How well do first-principles methods describe NdOs4Sb12 (Im-3)?

Debye temperature
- calculated, r²SCAN: 287 K
- experiment: 255 K (filled skutterudite, single crystal, calorimetric, from fit with added Einstein term for Nd, specific heat)